Calculated properties

[DFT-PBEsol] PbMg3SeTe3 (Pmm2): lowest ω_opt(Γ) (< 0 if imaginary) = 26.32 cm^-1, average ε∞ = 6.386, static refractive index n(0) averaged over directions = 2.527
[DFT-r2SCAN] tetragonal MnCo₂Fe₉ (P4/mmm) (remark: doubtful: it relaxed to a cell whose proportions differ from the given one's by over 8%): elastic constant C44 = 48.77 GPa, max. atomic spin moment ms = 3.441 Bohr magnetons